Simulation summary

optB88-vdW run on WTe2 [R3m] finished: volume per atom = 26.9 Å³ per atom
r²SCAN+D3(BJ)-ATM run on NbAgRb₂O₄ [I-4] finished: volume per atom = 19.2 Å³ per atom